{"formula": "TlGeS3", "sg": "P-31m", "xc": "DFT (LDA)", "energy of formation [eV/atom]": -0.28}
{"formula": "CoNiCl6", "sg": "P-31m", "xc": "rev-vdW-DF2", "energy of formation [eV/atom]": -0.70}
{"formula": "BaCuAsF", "sg": "P4/nmm, #129", "xc": "PET-MAD-S 1.6 (machine-learned potential)", "energy of formation [eV/atom]": -1.96}
{"formula": "Pt3Rh3Al2", "sg": "Pmmm", "xc": "DFT (r2SCAN)", "energy of formation [eV/atom]": -0.62}